compound & space group & case & method & remark & result \\
\hline
Al3InN4 & Pm-3m & neutral N vacancy (next to 6 Al), 32-atom cell & LDA & doubtful & net magnetic moment of the simulation cell (spin only) 0.000 Bohr magnetons; largest on-site spin moment 0.000 Bohr magnetons \\
Bi$_{2}$O$_{2}$Se & I4/mmm, tetragonal & P$_{\mathrm{O}}$ defect, 1/10 substitution & PBEsol+D3 & doubtful & net magnetic moment of the simulation cell (spin only) 0.119 Bohr magnetons; largest on-site spin moment 0.032 Bohr magnetons \\
Al$_{6}$C$_{3}$N$_{2}$ & R$\bar{3}$m, rhombohedral & S$_{\mathrm{N}}$ defect, 1/6 substitution & PBEsol & doubtful & net magnetic moment of the simulation cell (spin only) 0.005 Bohr magnetons; largest on-site spin moment 0.000 Bohr magnetons \\
ScInAl$_{2}$O$_{6}$ & P$\bar{3}$m1, trigonal & Zn$_{\mathrm{Al}}$ defect, 1/6 substitution & PBEsol & - & net magnetic moment of the simulation cell (spin only) 0.902 Bohr magnetons; largest on-site spin moment 0.103 Bohr magnetons \\
galaxite (MnAl$_{2}$O$_{4}$) & - & Fe$_{\mathrm{Mn}}$ defect, 1/8 substitution & PBE & - & net magnetic moment of the simulation cell (spin only) 1 Bohr magnetons; largest on-site spin moment 3.866 Bohr magnetons \\
cubic GaN & - & Sn$_{\mathrm{N}}$ defect, 1/27 substitution & LDA & doubtful & net magnetic moment of the simulation cell (spin only) 0.333 Bohr magnetons; largest on-site spin moment 0.099 Bohr magnetons \\
GeSi5N8 & Pm & Al substituting for Si (site 1 of 5), 20% Al & PBE & doubtful: the moment doesn't fit the electron count, so bands are partly filled on this k-mesh & net magnetic moment of the simulation cell (spin only) 0.596 Bohr magnetons; largest on-site spin moment 0.247 Bohr magnetons \\
InGaZnO4 & R3m & neutral F interstitial, 28-atom cell & PBEsol & - & net magnetic moment of the simulation cell (spin only) 1 Bohr magnetons; largest on-site spin moment 0.130 Bohr magnetons \\
ordered W$_{0.8}$Mo$_{0.2}$S$_{2}$ & Cm, monoclinic & Mo$_{\mathrm{S}}^{0}$ defect (site 2 of 10), calculated in a cell of 30 atoms & rVV10 & - & net magnetic moment of the simulation cell (spin only) 2 Bohr magnetons; largest on-site spin moment 1.502 Bohr magnetons \\
Li$_{2}$SbNbO$_{6}$ & R$\bar{3}$, rhombohedral & V$_{\mathrm{Li}}^{0}$ defect, calculated in a cell of 40 atoms & LDA & - & net magnetic moment of the simulation cell (spin only) 0.999 Bohr magnetons; largest on-site spin moment 0.090 Bohr magnetons \\
GeSi3O8 & C2 & neutral Si vacancy (site 2 of 2), 24-atom cell & PBEsol & - & net magnetic moment of the simulation cell (spin only) 4 Bohr magnetons; largest on-site spin moment 0.797 Bohr magnetons \\
AuCuO & Cmme & neutral Cu interstitial, 24-atom cell & TPSS & doubtful & net magnetic moment of the simulation cell (spin only) 0.005 Bohr magnetons; largest on-site spin moment 0.001 Bohr magnetons \\
Ni & Fm-3m & Al substituting for Ni, 1 in 27 & PBEsol & doubtful & net magnetic moment of the simulation cell (spin only) 14.68 Bohr magnetons \\
Mg2SSe & P-4m2 & neutral Mg vacancy, 32-atom cell & PBEsol & - & net magnetic moment of the simulation cell (spin only) 2 Bohr magnetons; largest on-site spin moment 0.280 Bohr magnetons \\
ordered Cd$_{0.5}$Hg$_{0.5}$S$_{0.5}$Se$_{0.5}$ & R3m, rhombohedral & V$_{\mathrm{Cd}}^{0}$ defect, calculated in a cell of 28 atoms & r²SCAN & doubtful: the moment doesn't fit the electron count, so bands are partly filled on this k-mesh & net magnetic moment of the simulation cell (spin only) 1.249 Bohr magnetons; largest on-site spin moment 0.160 Bohr magnetons \\
HfSnS$_{4}$ & P3m1, trigonal & Cl$_{\mathrm{S}}$ defect (site 1 of 4), 1/16 substitution & PBE & doubtful & net magnetic moment of the simulation cell (spin only) 0.330 Bohr magnetons; largest on-site spin moment 0.097 Bohr magnetons \\